Calculated properties

| formula | space group | system | theory | remark | smallest nearest-neighbour separation between zirconium atoms [Å] | d_min(Zr–Si) [Å] | d_min(Zr–Ni) [Å] | smallest nearest-neighbour separation between silicon atoms [Å] | d_min(Si–Ni) [Å] | smallest nearest-neighbour separation between nickel atoms [Å] |
|---|---|---|---|---|---|---|---|---|---|---|
| NiSi | Pnma, No. 62 | random substitution of silicon by zirconium, Si-site fraction 12%, overall site fraction 6.2/100 | DFT (PBEsol) | many defects may have changed form on relaxing; a cell changed shape, which a film might not allow | 2.95 | 2.70 | 2.40 | 2.44 | 2.15 | 2.34 |